## tetragonal Sc2HfIr9 (P4/mmm), B_{i}^0, 24 atoms per supercell, pure elements as reference
PET-OMAD-S (machine-learned potential) results
defect formation energy: -1.6 eV

## hexagonal In3PAs2 (P6_3mc), V_{P}^0, 36 atoms per supercell, pure elements as reference
DFT-HSE06 results
remark: doubtful: it includes the strain energy of another functional's geometry
defect formation energy: 3.0 eV

## SiSbSe3, neutral Se vacancy in a sheet, 30-atom cell, from the pure elements
PET-OMAD-S (machine-learned potential) results
defect formation energy: 1.8 eV

## hexagonal NaGeP (P6_3mc), V_{P}^0, 24 atoms per supercell, pure elements as reference
DFT (LDA) results
remark: doubtful: it includes the strain energy of another functional's geometry
defect formation energy: 1.8 eV

## rhombohedral Zn7Se5Te2 (R3m), V_{Zn}^0 (site 7 of 7), 42 atoms per supercell, pure elements as reference
vdW-DF-C09 results
remark: doubtful: it includes the strain energy of another functional's geometry
defect formation energy: 2.8 eV

## trigonal Ca3Cu2Mn2Sb4 (P-3m1), V_{Ca}^0 (9-fold site), 33 atoms per supercell, pure elements as reference
MACE-MPA-0 (machine-learned potential) results
defect formation energy: 2.7 eV

## monoclinic MgCdZnO3 (C2/m), Zn_{Cd}^0, 36 atoms per supercell, pure elements as reference
AM05 results
remark: doubtful: it includes the strain energy of another functional's geometry
defect formation energy: -0.7 eV

## tetragonal TaIr2Cu (I4/mmm), V_{Ir}^0, 32 atoms per supercell, pure elements as reference
DFT-r2SCAN results
defect formation energy: 2.6 eV

## tetragonal SrNbO3 (I4/mcm), O_{i}^0, 30 atoms per supercell, pure elements as reference
MACE-MPA-0 (machine-learned potential) results
defect formation energy: -2.4 eV

## trigonal Co7Ni2 (P-31m), Ni_{Co}^0 (next to 6 Co and 6 Ni), 27-atom simulation cell, Ni-rich chemical potentials
DFT-r2SCAN results
defect formation energy: 0.1 eV

## monoclinic Ti3TaC (C2/m), V_{Ti}^0 (13-fold site), 30 atoms per supercell, pure elements as reference
SevenNet-0 (machine-learned potential) results
defect formation energy: 3.0 eV

## tetragonal PtNiAl2 (I-4m2), V_{Pt}^0, 36 atoms per supercell, pure elements as reference
DFT-HSE06 results
remark: doubtful: it includes the strain energy of another functional's geometry
defect formation energy: 2.6 eV

## tetragonal Hf4MoPd3 (P4/mmm), Hf_{Mo}^0, 32 atoms per supercell, pure elements as reference
DFT-PBEsol results
defect formation energy: 0.8 eV

## orthorhombic Sc2IrBiO8 (Cmmm), F_{i}^0, 24 atoms per supercell, pure elements as reference
DFT-r2SCAN results
remark: not the ground state
defect formation energy: -0.4 eV

## CdZn4SeTe4 (Cm), neutral Te vacancy (site 1 of 4), 30-atom cell, from the pure elements
PBEsol+D3(BJ) results
remark: doubtful: it includes the strain energy of another functional's geometry
defect formation energy: 3.3 eV

## cubic ZrTiMoCu (F-43m), Ti_{Mo}^0, 32 atoms per supercell, pure elements as reference
DFT-HSE06 results
remark: doubtful: it includes the strain energy of another functional's geometry
defect formation energy: 0.8 eV

## SnSTe (C2), neutral S vacancy (site 2 of 2), 24-atom cell, from the pure elements
r²SCAN+SOC results
remark: doubtful: it includes the strain energy of another functional's geometry
defect formation energy: 1.1 eV

## cubic MgZn3Se4 (P-43m), V_{Mg}^0, 32 atoms per supercell, pure elements as reference
DFT-PBEsol results
defect formation energy: 4.4 eV

## monoclinic MgCdZnSe3 (Cm), V_{Se}^0 (next to 1 Cd, 1 Mg and 2 Zn), 36 atoms per supercell, pure elements as reference
DFT-HSE06 results
remark: doubtful: it includes the strain energy of another functional's geometry
defect formation energy: 3.5 eV

## monoclinic Ga2Al4P3Sb3 (Pm), Cu_{i}^0, 48 atoms per supercell, pure elements as reference
TM results
remark: doubtful: it includes the strain energy of another functional's geometry
defect formation energy: 1.3 eV

## monoclinic SnGe5Te6 (Pm), V_{Te}^0 (site 1 of 4), 24 atoms per supercell, pure elements as reference
DFT (LDA) results
remark: doubtful: it includes the strain energy of another functional's geometry
defect formation energy: 2.2 eV

## Cu3AsTe4 (I-42m), neutral As-on-Te antisite, 32-atom cell, from the pure elements
DFT-PBEsol results
defect formation energy: 0.4 eV

## tetragonal HfPd2Au (P4/mmm), Hf_{Au}^0, 32 atoms per supercell, pure elements as reference
MS-B86bl results
remark: doubtful: it includes the strain energy of another functional's geometry
defect formation energy: 0.3 eV

## Ta3Ru2Al (P4/mmm), neutral Al vacancy, 24-atom cell, from the pure elements
DFT-r2SCAN results
defect formation energy: 3.0 eV

## tetragonal Ca4GaSb (P4/mmm), Ga_{Sb}^0, 24 atoms per supercell, pure elements as reference
PET-MAD-S 1.6 (machine-learned potential) results
defect formation energy: 2.5 eV

## tetragonal SrAc2S2H4 (I4/mmm), S_{i}^0, 45 atoms per supercell, pure elements as reference
r²SCAN+SOC results
remark: doubtful: it includes the strain energy of another functional's geometry
defect formation energy: -1.5 eV

## monoclinic ScPtIn2 (C2/m), Pt_{In}^0 (4-fold site), 32 atoms per supercell, pure elements as reference
DFT-PBEsol results
defect formation energy: -0.4 eV

## hexagonal Ca3ZnAl3Ge2 (P-62m), Zn_{Ge}^0, 27 atoms per supercell, pure elements as reference
DFT-PBEsol results
defect formation energy: 1.1 eV

## NbMo15 (Pm-3m), neutral Mo vacancy (site 4 of 4), 32-atom cell, Nb-rich
DFT-r2SCAN results
defect formation energy: 3.2 eV

## La2Ir3Ga (R-3m), neutral La-on-Ga antisite, 24-atom cell, from the pure elements
DFT-r2SCAN results
defect formation energy: 2.3 eV

## In5Al2As7 (I-4m2), neutral As vacancy (site 3 of 4), 28-atom cell, from the pure elements
DFT-PBEsol results
defect formation energy: 2.7 eV

## rhombohedral Cd2SSe (R3m), V_{Cd}^0 (site 4 of 8), 48 atoms per supercell, pure elements as reference
PET-MAD-S 1.6 (machine-learned potential) results
defect formation energy: 3.6 eV